With LAK on r²SCAN geometries, we obtain for an O atom (bonded to 2 In and 1 Ga; to 2 In and 2 Ga without the defect; 3.50 Å from the defect) at interstitial H (charge +1; as a hydroxyl; nearest metals Zn at 2.3 Å, Zn at 2.4 Å, Zn at 2.5 Å, In at 2.5 Å and In at 2.7 Å) in non-crystalline InGaZnO$_{4}$ (remark: such values missed their lab check; a learned potential made the glass) a ¹⁷O quadrupole coupling C_Q (eQV_zz/h) of 3.22 MHz.